Calculated properties

## Zn<sub>3</sub>HgSe<sub>4</sub> in Pmn2<sub>1</sub>
r²SCAN results
formation energy from the elements: -0.7 eV per atom